BeCd3S4 (I-42m, tetragonal), at T = 300 K / r²SCAN / phonon thermal conductivity (κph): 6.4 W m-1 K-1 / isotopically pure lattice thermal conductivity: 6.6 W m-1 K-1 / κL at 100 nm grain size: 2.9 W m-1 K-1 / thermal diffusivity of the lattice: 3.8 mm²/s / heat capacity at constant volume (Cv): 1.67 MJ/(m³ K) / heat-capacity-weighted anharmonic phonon linewidth as a percentage of frequency: 1.3